Calculated properties

[MS0] Y₂CuIn (space group Fm3̄m): heat of formation = -0.42 eV/atom
[DFT (PBEsol)] La4IrZn3 (space group P4/mmm): elastic tensor component C33 = 86.11 GPa, elastic tensor component C44 = 21.34 GPa, Poisson's ratio νH in the Hill approximation = 0.348, vL (polycrystal) = 3.396 km/s, shear sound speed (polycrystalline) = 1.639 km/s, Debye characteristic temperature from elastic data = 189.4 K
[HSE03] HfTiNb8 (space group Cmmm), +4.5% biaxial strain in the (010) plane, other dimensions held: theoretical energy band gap = 0.00 eV
[DFT (PBEsol)] WV2C2Si (space group P63/mmc): heat of formation = -0.37 eV/atom